Simulation summary

revTPSS predicts that tetragonal TiZnNd2O6 (space group #123) (15 GPa) (remark: doubtful: the cells may be in different spin or electronic states, so their differences needn't come from the stated change) has a mean density of states in a window of roughly ±0.2 eV centred on EF of 1.409 states/eV per atom, a near-EF spin polarization of 96.45 % and a largest single-site spin moment (m_max) of 2.970 Bohr magnetons.

PBE predicts that hexagonal ZrBaTe3 (space group #194) has a mean density of states in a window of roughly ±0.2 eV centred on EF of 0.394 states/eV per atom, a C11 of 45.70 GPa, a C12 of 33.30 GPa, a C13 of 15.85 GPa, a C33 of 58.34 GPa and a C44 of -13.81 GPa.

PBE gives monoclinic Nb2Ta2TiN5 (space group #12) (biaxially strained by -1% in the (001) plane) a mean density of states in a window of roughly ±0.2 eV centred on EF of 0.361 states/eV per atom, a strain-induced change in total energy of 4.200 meV/atom and a direction-averaged in-plane stress σip (positive for tension) of -6.092 GPa.

PBE gives L21 AlFeCo2 (fixed Co2FeSi cell) (remark: doubtful) a mean density of states in a window of roughly ±0.2 eV centred on EF of 0.264 states/eV per atom and a near-EF spin polarization of 59.00 %.

r2SCAN predicts that orthorhombic NiPt2Ge2 (space group #38) ([100] axis strained uniaxially by +1%) has a mean density of states in a window of roughly ±0.2 eV centred on EF of 0.411 states/eV per atom.

PBEsol predicts that rhombohedral Ru6GeSn (space group #166) has a mean density of states in a window of roughly ±0.2 eV centred on EF of 1.133 states/eV per atom, a near-EF spin polarization of 1.44 % and a largest single-site spin moment (m_max) of 0.679 Bohr magnetons.

PBE+D3(BJ) gives hexagonal ReMoS4 (space group #187) (0.5 GPa) a mean density of states in a window of roughly ±0.2 eV centred on EF of 0.550 states/eV per atom.

SCAN gives hexagonal Nb2TaCN2 (space group #187) a mean density of states in a window of roughly ±0.2 eV centred on EF of 0.388 states/eV per atom.

PBE predicts that hexagonal RhCo (space group #187) (remark: doubtful) has a mean density of states in a window of roughly ±0.2 eV centred on EF of 1.033 states/eV per atom, a direction-averaged Drude plasma frequency of 6.252 eV, a free-carrier plasma energy in the c direction of 5.426 eV and a bulk resistivity × MFP, c direction of 6.359 10⁻¹⁶ Ω m².

r2SCAN predicts that trigonal Si3C2Ge (space group #156) (2 GPa) has a mean density of states in a window of roughly ±0.2 eV centred on EF of 0.228 states/eV per atom.

r2SCAN predicts that rhombohedral W4Ta3 (space group #146) (applied [1-100]–[11-20] shear of +3%) has a mean density of states in a window of roughly ±0.2 eV centred on EF of 0.642 states/eV per atom.

PBEsol gives HfTiGe2 (space group Pmma) (-1.2% uniaxial strain along [001]) a mean density of states in a window of roughly ±0.2 eV centred on EF of 0.492 states/eV per atom and a uniaxial normal stress (compression negative) of -1.156 GPa.

r2SCAN predicts that trigonal In2NP (space group #156) has a mean density of states in a window of roughly ±0.2 eV centred on EF of 0.100 states/eV per atom.

r2SCAN gives tetragonal AlCuTi2 (space group #123) a mean density of states in a window of roughly ±0.2 eV centred on EF of 0.934 states/eV per atom.

revPBE predicts that tetragonal Cu2AgPd (space group #123) has a mean density of states in a window of roughly ±0.2 eV centred on EF of 0.284 states/eV per atom.

PBE predicts that a sheet of NbMoS4 has a mean density of states in a window of roughly ±0.2 eV centred on EF of 0.482 states/eV per atom.

LDA predicts that VReS4 (space group P-6m2) (on the lattice of MoReS4) has a mean density of states in a window of roughly ±0.2 eV centred on EF of 0.987 states/eV per atom and a largest single-site spin moment (m_max) of 0.000 Bohr magnetons.

PBEsol gives Ta2WPtSi4 (space group Pm) a mean density of states in a window of roughly ±0.2 eV centred on EF of 0.586 states/eV per atom.

PBE predicts that tetragonal ScTiLa2O6 (space group #123) has a mean density of states in a window of roughly ±0.2 eV centred on EF of 0.326 states/eV per atom.

PBE predicts that AuSe2 (space group Pnnm) (on the lattice of CuSe2) has a mean density of states in a window of roughly ±0.2 eV centred on EF of 0.418 states/eV per atom, a direction-averaged Drude plasma frequency of 5.071 eV and a mean ρ0 × λ over crystal directions of 13.48 10⁻¹⁶ Ω m².

r2SCAN gives orthorhombic NbTaP2 (space group #25) ([010] axis strained uniaxially by +1.6%) a mean density of states in a window of roughly ±0.2 eV centred on EF of 0.148 states/eV per atom.

LDA gives Ga3BSb4 (space group R3m) a mean density of states in a window of roughly ±0.2 eV centred on EF of 0.038 states/eV per atom.

r2SCAN gives tetragonal Ni2FeMn (space group #123) a mean density of states in a window of roughly ±0.2 eV centred on EF of 0.539 states/eV per atom, an average Fermi velocity of 4.834 10⁵ m/s, a near-EF spin polarization of -48.53 % and a largest single-site spin moment (m_max) of 3.681 Bohr magnetons.

PBE gives trigonal ZrNbC (space group #156) a mean density of states in a window of roughly ±0.2 eV centred on EF of 1.014 states/eV per atom and an average Fermi velocity of 2.694 10⁵ m/s.

vdW-DF-cx predicts that orthorhombic VMoC2 (space group #51) (biaxially strained by +1.5% in the (010) plane) has a mean density of states in a window of roughly ±0.2 eV centred on EF of 0.615 states/eV per atom.

r2SCAN gives monoclinic Ni4SiGe3 (space group #8) a mean density of states in a window of roughly ±0.2 eV centred on EF of 0.339 states/eV per atom.

PBEsol predicts that trigonal AsGaAlP3 (space group #156) has a mean density of states in a window of roughly ±0.2 eV centred on EF of 0.205 states/eV per atom.

PBE predicts that hexagonal ZrTa4N5 (space group #187) has a mean density of states in a window of roughly ±0.2 eV centred on EF of 0.232 states/eV per atom.

PBEsol gives tetragonal TiTaCN (space group #123) a mean density of states in a window of roughly ±0.2 eV centred on EF of 0.337 states/eV per atom and an average Fermi velocity of 8.097 10⁵ m/s.

LDA gives rock-salt VC (space group #225) a mean density of states in a window of roughly ±0.2 eV centred on EF of 0.567 states/eV per atom, an average Fermi velocity of 4.641 10⁵ m/s, a Hill shear modulus of 243.6 GPa, a Young's modulus (Voigt–Reuss–Hill average) of 593.1 GPa, a C11 of 749.5 GPa and a C12 of 149.8 GPa. Measurements on it find a shear modulus of 157 GPa (298 K) and a Young's modulus of 434 GPa (297 K).

BLYP gives delta′-NbN (starting model isostructural with NiAs) a mean density of states in a window of roughly ±0.2 eV centred on EF of 0.340 states/eV per atom, an average Fermi velocity of 4.211 10⁵ m/s and a total energy with respect to the NaCl-type structure of -49.76 meV/atom.

SCAN gives tetragonal CuAgYBaO5 (space group #99) (biaxially strained by -0.5% in the (001) plane) (remark: doubtful) a mean density of states in a window of roughly ±0.2 eV centred on EF of 0.320 states/eV per atom.